r2SCAN+rVV10 gives the reaction Al-O + H2 → Al-H + H-O of one molecule with one Al-O bond in Al$_{2}$SiO$_{5}$ glass (TS for attack on Al at one typical site: 1.74 Å bond, Al with 4 O neighbors, leaving O with 3 Al neighbors, angles to the bond 100° and 129°) (remark: a learned potential made the glass; other bonds change too; the attacked bond doesn't fully break; a higher saddle may lie on the way) a magnitude of the imaginary frequency with all other glass atoms fixed of 181 cm^-1, a distance between the attacked Al and the leaving O of 1.92 angstrom, a distance between the attacked Al and the attacking H of the molecule of 1.73 angstrom, a distance between the attacking H of the molecule and the transferred H of 1.26 angstrom and a distance between the leaving-group oxygen and the transferring hydrogen of 1.07 angstrom.

r2SCAN+rVV10 gives the reaction Zn-O + CH3OH → Zn-OCH3 + H-O of one molecule with one Zn-O bond in Zn$_{2}$SiO$_{4}$ glass (at one 2.05 Å bond picked for a low transition state and for a low product, with the attacked Zn bonded to 4 O, and the leaving O to 1 Si and 2 Zn at angles of 121° and 122° to the bond, at the transition state) (remark: a learned potential made the glass; other bonds change too) a magnitude of the imaginary frequency with all other glass atoms fixed of 105 cm^-1, a distance between the attacked Zn and the leaving O of 3.35 angstrom, a Zn···O separation of the attacked centre and the guest molecule's O of 3.07 angstrom, an O(molecule)–H(transferred) distance of 1.25 angstrom and a distance between the leaving-group oxygen and the transferring hydrogen of 1.18 angstrom.

r2SCAN+rVV10 gives the reaction Hf-O + NH3 → Hf-NH2 + H-O of one molecule with one Hf-O bond in Hf$_{2}$Si$_{2}$O$_{5}$N$_{2}$ glass (at one 2.24 Å bond picked for a low transition state, with the attacked Hf bonded to 6 O, and the leaving O to 1 Si and 2 Hf at angles of 98° and 142° to the bond, at the transition state) (remark: a learned potential made the glass; other bonds change too) a magnitude of the imaginary frequency with all other glass atoms fixed of 424 cm^-1, a distance between the attacked Hf and the leaving O of 2.91 angstrom, a Hf···N separation of the attacked centre and the guest molecule's N of 2.64 angstrom, a N(molecule)–H(transferred) distance of 1.35 angstrom and a distance between the leaving-group oxygen and the transferring hydrogen of 1.15 angstrom.

r2SCAN+rVV10 gives the reaction Zn-O + H2 → Zn-H + H-O of one molecule with one Zn-O bond in InGaZnO$_{4}$ glass (at one 2.06 Å bond picked as typical, with the attacked Zn bonded to 5 O, and the leaving O to 2 Zn and 2 In at angles of 84°, 115° and 138° to the bond, at the transition state) (remark: a learned potential made the glass; reducing the cations instead may be far more favourable) a magnitude of the imaginary frequency with all other glass atoms fixed of 610 cm^-1, a distance between the attacked Zn and the leaving O of 2.58 angstrom, a distance between the attacked Zn and the attacking H of the molecule of 2.16 angstrom, a distance between the attacking H of the molecule and the transferred H of 0.91 angstrom and a distance between the leaving-group oxygen and the transferring hydrogen of 1.28 angstrom.

r2SCAN+rVV10 predicts that the reaction C=C + NH3 → C(NH2)-CH of one molecule with one C=C bond in a-C:H with a hydrogen content of 36 at.% (simulation cell C$_{96}$H$_{54}$) (at one 1.32 Å bond picked as typical, with the attacked C bonded to 3 C, and the double bond's other C to 3 C at angles of 116° and 126° to the bond, at the transition state) (remark: the glass is a bond-switching model) has a magnitude of the imaginary frequency with all other glass atoms fixed of 471 cm^-1, a distance from the attacked C to the double bond's other C of 1.44 Å, a C···N separation of the attacked centre and the guest molecule's N of 2.29 angstrom, a N(molecule)–H(transferred) distance of 1.62 angstrom and a distance from the double bond's other C to the transferred H of 1.14 Å.

r2SCAN+rVV10 gives the reaction Si-N + HCl → Si-Cl + H-N of one molecule with one Si-N bond in silicon-rich amorphous SiN:H containing 13 at.% hydrogen (modeled as Si$_{52}$N$_{56}$H$_{16}$) (at one 1.76 Å bond picked for a low transition state, with the attacked Si bonded to 3 N and 1 Si, and the leaving N to 3 Si at angles of 106° and 117° to the bond, at the transition state) (remark: the glass is a bond-switching model; the highest of 2 saddles; the attacked bond doesn't fully break) a magnitude of the imaginary frequency with all other glass atoms fixed of 226 cm^-1, a distance between the attacked Si and the leaving N of 1.80 angstrom, a Si···Cl separation of the attacked centre and the guest molecule's Cl of 3.50 angstrom, a Cl(molecule)–H(transferred) distance of 1.44 angstrom and a distance between the leaving-group nitrogen and the transferring hydrogen of 1.49 angstrom.

r2SCAN+rVV10 gives the reaction Si-H + HCl → Si-Cl + H2 of one molecule with one Si-H bond in amorphous SiCN:H with a hydrogen content of 21 at.% (simulation cell Si$_{46}$N$_{32}$C$_{26}$H$_{28}$) (at one 1.49 Å bond picked for a low transition state and for a low product, with the attacked Si bonded to 1 H, 2 N and 1 C, and the leaving H to 1 Si, at the transition state) (remark: the glass is a bond-switching model) a magnitude of the imaginary frequency with all other glass atoms fixed of 557 cm^-1, a distance between the attacked Si and the leaving H of 1.71 angstrom, a Si···Cl separation of the attacked centre and the guest molecule's Cl of 2.74 angstrom, a Cl(molecule)–H(transferred) distance of 1.75 angstrom and a H–H distance between the leaving and transferred atoms of 0.89 angstrom.